Crystal	Symmetry	Functional	Remark	Mean electronic relative permittivity	Long-wavelength refractive index (mean over directions)
MgCdZnSe3	Imm2, #44	DFT (PBEsol)	doubtful	6.499	2.549
Be2CuInTe4	I-42m, #121	DFT (PBEsol)	doubtful	9.955	3.155